Calculated properties

## rhombohedral MgCrV3S8 (space group R3m)
DFT-r2SCAN results
average Bader volume per Mg atom: 6.1 Å^3
average Bader volume per Cr atom: 9.8 Å^3
average Bader volume per V atom: 9.2 Å^3
average Bader volume per S atom: 25.0 Å^3